Formula	System	Functional	Remark	Core-level Hf 4f7/2 binding-energy shift (relative to the substrate's own line) [eV]
HfO2(-111) (monoclinic, fluorinated, F coverage 18.3 nm⁻²)	surface Hf atom (bonded to 3 O and 4 F, and to S of the adsorbate; 2.1 Å below the adsorbate-free surface's top heavy atom) beside intact adsorbed BuSH, coverage 0.76 × 10¹⁴ cm⁻²	PBEsol ΔSCF on r2SCAN+rVV10 geometries	its lab check passed, but had no case like this; the surface is metastable, as it has a lower form; a bond of the surface opens; less sure, as electrons probably drifted into a level that the hole pulls down; less sure for a transition metal in a compound	0.79